First-principles data

hybrid DFT (HSE06) predicts that the Al<sub>Ga</sub>-Mn<sub>Ga</sub> associate in wurtzite GaN (charge 0, spin 2, about Cs symmetry, nucleus: Ga with 4 N at 1.94 to 1.95 Å, 3.2 Å from the atom with the most spin, mean of 2 alike) (remark: the sign means little, as η is near 1) has a quadrupole coupling eQVzz/h of ⁶⁹Ga of -3.22 MHz and a field-gradient asymmetry η of 0.91.

DD-PBE0 on HSE06 geometries gives Li on Ga's site next to a vacancy of O in β-Ga2O3 (space group C2/m) (charge +2, spin 1, on the Ga site with 4 O at a mean 1.84 Å and the O site with 3 Ga at a mean 1.91 Å, about Cs symmetry, nucleus: Ga with 6 O at 1.92 to 2.06 Å, 2.02 Å from the atom with the most spin, mean of 2 alike) (remark: the sign means little, as η is near 1) a quadrupole coupling eQVzz/h of ⁶⁹Ga of 11.3 MHz.